First-principles data

compound, space group, system, theory, remark, static dielectric constant ε_0, experiment
BaSrO4, "Cmmm, #65", +0.5% equibiaxial strain in (100), r2SCAN+D4, -, 18.3, -
CsCdInBr2Cl4, "C2, #5", -, GGA-PBEsol, -, 6.9, -
Au2AsPO8, C2, +2.4% uniaxial strain along [010], GGA-PBEsol, -, 6.0, -
MgIn2SeS3, "P1, #1", under uniaxial strain of +3.6% in the [100] direction, r2SCAN+D4, -, 8.2, -
AgAlS2, "P3m1, #156", +1.5% equibiaxial strain in (0001), GGA-PBEsol, -, 20.9, -
KLi2BiS4, "I-42m, #121", -, GGA-PBEsol, doubtful, 9.9, -
NaAg3ZrSe4, "P-43m, #215", -2% equibiaxial strain in (111), r²SCAN, -, 6.9, -
KNaBa2Br6, R3, +0.75% biaxial strain in the (0001) plane, GGA-PBEsol, -, 6.3, -
In2TeS, Pmn21, "+2% uniaxial strain along [001], other dimensions held", GGA-PBEsol, doubtful: it relaxed to a cell whose proportions differ from the given one's by over 8%, 25.3, -
LaGaOSeS, "P2_1/m, #11", -, r²SCAN, -, 22.0, -
LaBiAl2O6, "R3, #146", "+3% biaxial strain in (0001), no Poisson relaxation", r²SCAN, -, 80.5, -
Ga3AlPAs3, "Pmm2, #25", -, r²SCAN, -, 12.2, -
LuSc3S4F4, "I4mm, #107", "+2.25% biaxial strain in (110), no Poisson relaxation", r²SCAN, doubtful, 27.5, -
Rb2SrPb2Se4, C2/m, -, r²SCAN, -, 11.9, -
NaLuPo2, "R-3m, #166", under uniaxial strain of +2.4% in the [11-20] direction, GGA-PBEsol, doubtful, 18.5, -
half-Heusler LiZnAs, -, at p = 1.5 GPa, GGA-PBEsol, doubtful, 17.2, "LiZnAs (zincblende, F-43m) at ambient pressure: static permittivity 10"